{"compound": "InGaZnO4 quenched into the amorphous state at 3 K ps⁻¹", "system": "O atom (bonded to 1 In, 1 Ga and 2 Zn at 1.93 to 2.20 Å), defect-free, quenched sample 2", "method": "HSE06 on r2SCAN geometries", "remark": "such values missed their lab check; a learned potential made the glass", "quadrupole coupling C_Q of ¹⁷O [MHz]": 2.13}